DFT results

BaSi7P10 in #1 by r2SCAN => clamped-ion permittivity ε∞ computed with the r2SCAN functional 10.18
Cr4ZnGaC2 in #187 by PBEsol => bulk elastic modulus 202 GPa
Au2SnTe2S in #36 by r2SCAN+rVV10 => crystal density 7.66 g/cm3, energy above the convex hull of competing phases 188 meV atom⁻¹, atomisation energy per atom 3.20 eV per atom
Dy2CdTe4(1 1 1) slab in #227 by r2SCAN+rVV10 => surface energy 0.6 J/m^2